crystal  symmetry  case  theory  remark  formation energy [eV]
Cd3Zn2S3Se2  Imm2  neutral Li interstitial, 30-atom cell, from the pure elements  SG4  doubtful: it includes the strain energy of another functional's geometry  -0.04
InRh2Mg  P4/mmm  neutral point defect In(Mg), 32-atom cell, chemical potentials of the pure elements  PBEsol  -  -0.06
W2NiCoP4  P-3m1  neutral point defect V(Ni), 32-atom cell, chemical potentials of the pure elements  HSE06  doubtful: it includes the strain energy of another functional's geometry  1.39
SnSi2Ge3  P63mc  neutral point defect V(Si) (site 2 of 2), 36-atom cell, chemical potentials of the pure elements  LDA  doubtful: it includes the strain energy of another functional's geometry  0.71
Ca2Ag3Ga4Al  P-4m2  neutral Al-on-Ca antisite, 30-atom cell, from the pure elements  BEEF-vdW  doubtful: it includes the strain energy of another functional's geometry  2.19
RuCeSiH  P4/nmm  neutral point defect V(Ce), 32-atom cell, chemical potentials of the pure elements  SevenNet-l3i5 (machine-learned potential)  -  2.82
In2ZnLaMg  I-4m2  neutral point defect V(Zn), 25-atom cell, chemical potentials of the pure elements  r²SCAN+SOC  doubtful: it includes the strain energy of another functional's geometry  1.46
Au2MgO4  C2/c  neutral point defect Mg(Au), 28-atom cell, chemical potentials of the pure elements  PET-OMat-S (machine-learned potential)  -  -3.69
In6P4AsSb  C2  neutral point defect V(P) (site 2 of 4), 36-atom cell, chemical potentials of the pure elements  SCAN+rVV10  doubtful: it includes the strain energy of another functional's geometry  2.58
Al9LaCa2  C2/m  neutral point defect V(Ca), 36-atom cell, chemical potentials of the pure elements  PET-OMat-S (machine-learned potential)  -  2.06
Co3Cr  P63/mmc  neutral point defect H(i), supercell of 24 atoms, under cobalt-rich conditions  PBEsol  doubtful  0.07
CuAu6Pd  P4/mmm  neutral point defect Cu(Pd), 32-atom cell, chemical potentials of the pure elements  r2SCAN  -  0.36
W7Ti  Im-3m  neutral point defect V(W) (next to 2 Ti and 6 W), supercell of 32 atoms, under tungsten-rich conditions  LAK  doubtful: it includes the strain energy of another functional's geometry  3.76
ordered Mg0.125Cd0.5Zn0.375O  P3m1  neutral point defect V(Zn) (site 1 of 3), 48-atom cell, chemical potentials of the pure elements  r2SCAN  -  5.88
WNb2TaS8  P-6m2  neutral point defect V(Ta), 48-atom cell, chemical potentials of the pure elements  MS0  doubtful: it includes the strain energy of another functional's geometry  5.56
Cu2Pt9W  P4/mmm  neutral point defect V(Pt) (site 1 of 4), 48-atom cell, chemical potentials of the pure elements  PET-MAD-S 1.6 (machine-learned potential)  -  1.36
B3N2As  I-4m2  neutral point defect V(B) (next to 4 N), 30-atom cell, chemical potentials of the pure elements  PBEsol  doubtful  -0.42
EuRbS2O8  C2/c  neutral point defect V(S), 48-atom cell, chemical potentials of the pure elements  SevenNet-0 (machine-learned potential)  -  9.00
La8AgGa2  P-1  neutral La vacancy (8-fold site), 33-atom cell, from the pure elements  HSE06  doubtful: it includes the strain energy of another functional's geometry  0.31
Ni2CuAl2  R3m  neutral Cu vacancy, 35-atom cell, from the pure elements  BEEF-vdW  doubtful: it includes the strain energy of another functional's geometry  1.10
Ti3Nb2Ru6Al  Pmm2  neutral Ti vacancy (next to 1 Al, 1 Nb, 8 Ru and 4 Ti), 24-atom cell, from the pure elements  vdW-DF2  doubtful: it includes the strain energy of another functional's geometry  1.94
Ge6SSe3Te2  P1  neutral point defect S(i), 36-atom cell, chemical potentials of the pure elements  PBEsol  -  1.33
Sr4P2ClBr  P2/m  neutral Li interstitial, 32-atom cell, from the pure elements  r2SCAN  -  1.11
Rh6SrSbAs3  P-6m2  neutral point defect As(Rh) (4-fold site), 33-atom cell, chemical potentials of the pure elements  HSE06  doubtful: it includes the strain energy of another functional's geometry  2.70
Al9Cu2Ir  P4/mmm  neutral point defect V(Al) (site 3 of 4), 48-atom cell, chemical potentials of the pure elements  HSE06  doubtful: it includes the strain energy of another functional's geometry  0.65
AlYO2S  P4mm  neutral point defect V(S), 40-atom cell, chemical potentials of the pure elements  BLYP  doubtful: it includes the strain energy of another functional's geometry  4.16
Pd3Sc2Mg  P4/mmm  neutral point defect V(Pd) (next to 6 Pd and 8 Sc), 24-atom cell, chemical potentials of the pure elements  r²SCAN+rVV10  doubtful: it includes the strain energy of another functional's geometry  2.28
PdRh2MgB  P4/mmm  neutral point defect Mg(Rh), 30-atom cell, chemical potentials of the pure elements  rev-vdW-DF2  doubtful: it includes the strain energy of another functional's geometry  -0.03
Mg2Cd2Se3Te  Cm  neutral Cd vacancy (next to 2 Se and 2 Te), 32-atom cell, from the pure elements  PBEsol  -  2.67
Zn3PdBa4  Pmm2  neutral point defect V(Zn) (site 1 of 3), 32-atom cell, chemical potentials of the pure elements  PBEsol  -  0.56
Ta6RhPt5  Immm  neutral Ta vacancy (next to 7 Pt, 1 Rh and 4 Ta), 36-atom cell, from the pure elements  PET-OMAD-S (machine-learned potential)  -  2.12
PtSiSb  Pbca  neutral point defect V(Si), 24-atom cell, chemical potentials of the pure elements  HSE06  doubtful: it includes the strain energy of another functional's geometry  2.42